Simulation summary

compound & method & remark & 0 K thermochemical threshold energy [eV] \\
\hline
gas-phase dissociative ionization e⁻ + SiF(OMe)2 → SiF(OMe)⁺ + OCH3 + 2 e⁻ & r²SCAN-D4//ωB97X-D3(BJ) & not checked against measurements & 12.11 \\